DFT results

| Formula | Symmetry | Method | Computed smallest direct gap [eV] |
|---|---|---|---|
| monoclinic ScSBr | No. 12 | rVV10 | 2.482 |
| orthorhombic RbAu<sub>2</sub>PSe<sub>4</sub> | No. 23 | HSE06 hybrid DFT | 2.282 |